Calculated properties

| Formula | Space group | System | Method | Remark | Result |
|---|---|---|---|---|---|
| AuCNS | C2/c, No. 15 | - | HSE06 | - | volume 23.4 Å³/atom |
| Hf$_{3}$NaO$_{6}$ | Cm, No. 8 | - | vdW-DF | doubtful: it includes the strain energy of another functional's geometry | formation energy -3.24 eV/atom |
| CoIr$_{8}$Rh$_{2}$ | C2/m, No. 12 | - | PBEsol | - | volume 13.6 Å³/atom |
| O$_{2}$SnZn(010) | Pm, No. 6 | 8.5 Å thick layer | r2SCAN | - | ionization potential 4.65 eV |